First-principles data

crystal	space group	case	method	remark	result	measured
Mg4HfZr3Rh4Ga4	P-43m, #215	-	r2SCAN	-	index of refraction n for 193 nm light 1.282; extinction coefficient k at 193 nm 2.122	-
Lu4Te3O4	C2/m, #12	-	PBEsol	-	index of refraction n for 193 nm light 2.219; extinction coefficient k at 193 nm 1.780	-
Ge4SeTeS2	Pm, #6	-	r2SCAN	-	index of refraction n for 193 nm light 1.356; extinction coefficient k at 193 nm 2.030	-
SiO2	Ibam	Cd substituting for Si (site 2 of 2), 16.7% Cd	PBEsol	-	index of refraction n for 193 nm light 1.664; extinction coefficient k at 193 nm 0.214	-
2H-SiC	P6_3mc, #186	S_C, 1 out of 18	optB88-vdW	doubtful	index of refraction n for 193 nm light 3.655	-
ordered ZrSe0.5S0.5	Pc, #7	-	HSE03	doubtful	index of refraction n for 193 nm light 2.515; extinction coefficient k at 193 nm 1.836	-
MgZrRhGa	F-43m, #216	-	PBEsol	-	index of refraction n for 193 nm light 1.355; extinction coefficient k at 193 nm 2.018	-
CsOsF6	R-3m, #166	-	r2SCAN	doubtful: two programs disagree under PBEsol	index of refraction n for 193 nm light 1.415	-
L12-ordered AgCu3	-	-	r2SCAN	doubtful: two programs disagree under PBEsol	index of refraction n for 193 nm light 1.030	-
MgHfRhGa	F-43m, #216	-	MS0	-	index of refraction n for 193 nm light 1.280; extinction coefficient k at 193 nm 2.337	-
AuAgF6	R-3, #148	Hg_Au, 1 out of 4	PBEsol	-	index of refraction n for 193 nm light 0.920	-
Sc2NiPtCu2Sn2	P-4m2, #115	-	PBEsol	-	index of refraction n for 193 nm light 1.427; extinction coefficient k at 193 nm 2.452	-
beta-cristobalite-type GeO2	I-42d	-	HSE06	doubtful: two programs disagree under PBEsol	index of refraction n for 193 nm light 1.862; extinction coefficient k at 193 nm 0.112	GeO2 (amorphous): refractive index = 1.6 (glass)
Ru3Pt5Al8	Pm-3m, #221	-	v2-sregTM	-	index of refraction n for 193 nm light 2.639; extinction coefficient k at 193 nm 1.826	-
D03 WTa3	Fm-3m, #225	-	MS-PBEl	-	index of refraction n for 193 nm light 1.411	-
W4Ta7Mo5	P-43m, #215	-	r2SCAN	doubtful	index of refraction n for 193 nm light 1.314	-
Na3AsS4	Pmn2_1, #31	-	HSE06	doubtful: two programs disagree under PBEsol	index of refraction n for 193 nm light 2.042	-
zincblende HgTe	-	Sb_Hg, doped with 6.25% antimony	r²SCAN-L	-	index of refraction n for 193 nm light 1.396; extinction coefficient k at 193 nm 2.061	-
BaSrTaNbO6	F-43m, #216	-	PBEsol	-	index of refraction n for 193 nm light 1.813	-